Crystal, Method, r(Al–Si) for the bond formed in the first product [Å], Mayer bond order (MBO) of the newly formed Al–Si bond in the first product, Hirshfeld partial charge on the Al atom of the first product [e], r_Si–F (new bond in product 2) [Å], Mayer bond order of the second product's new silicon–fluorine bond, Hirshfeld partial charge q(Si) in the second product [e]
gas-phase silyl group transfer between AlF3 and Si2Cl6 producing Al(SiCl3)F2 and SiCl3F, ωB97X-D3(BJ), 2.41, 0.88, 0.64, 1.58, 1.18, 0.42